Compound	Space group	System	Method	Remark	Result
ZnTa₂O₆	Pbcn, no. 60	Ti_Ta, 4c position, (x, y, z) = (0, 0.78, 0.25), growth chemical potentials minimizing the defect's E_form	r2SCAN with HSE06 band edges	further charges may be stable	formation energy at the VBM for charge state -1 2.58 eV; formation energy at the VBM for charge state -2 6.70 eV
CuZnGaSe₃	Cm, no. 8	Ga_Zn, at the chemical potential limit most favorable to the defect	r2SCAN with HSE06 band edges	-	formation energy at the VBM for charge state +1 -0.31 eV; formation energy at the VBM for charge state 0 0.87 eV; formation energy at the VBM for charge state -1 2.85 eV
ordered In₀.₅Al₀.₅N	Pmc2₁, no. 26	C_N, Wyckoff position 2a at (0, 0.19, 0.59), chemical potentials set by the host's decomposition phases	r2SCAN with HSE06 band edges	-	formation energy at the VBM for charge state +1 3.79 eV; formation energy at the VBM for charge state 0 3.73 eV; formation energy at the VBM for charge state -1 4.95 eV
rock-salt BaO	-	K_Ba, at the chemical potential limit most favorable to the defect	r2SCAN with HSE06 band edges	further charges may be stable	formation energy at the VBM for charge state +1 1.08 eV; formation energy at the VBM for charge state 0 0.65 eV; formation energy at the VBM for charge state -1 1.00 eV